tetragonal molybdenum digermanide; r²SCAN; density of states N(E) averaged over approximately E<sub>F</sub> ± 0.4 eV: 0.203 states/eV per atom